Cu self-diffusion along the coincidence interface of Cu(111) with Ti(0001), matched at 4:3 surface cells, rotated by 30°, Ti strained by -0.6% and -0.6% | RPBE (remark: the same calculation in r2SCAN missed its lab check; an idealized interface; may depend on the cell's width) | migration barrier of the Cu self-interstitial (along [-101]): 0.48 eV | migration barrier of the Cu self-interstitial (along [1-21]): 0.48 eV
Cu self-diffusion along the Σ13 (510)[001] symmetric tilt grain boundary in fcc Cu | RPBE (remark: the same calculation in r2SCAN missed its lab check; may depend on the cell's width) | migration barrier of the Cu self-interstitial (along [1-50]): 1.46 eV
Cu self-diffusion along the coincidence interface of Cu(111) with Al-terminated α-Al2O3(0001), matched at 13:4 surface cells, rotated by 13.9°, Al2O3 strained by -4.2% and -4.2% | RPBE (remark: the same calculation in r2SCAN missed its lab check; an idealized interface; metastable, as the host can rebuild around the defect; the cell's two interfaces act on each other across the thin layer) | migration barrier of the Cu self-interstitial (along [-101]): 0.36 eV | migration barrier of the Cu self-interstitial (along [1-21]): 0.36 eV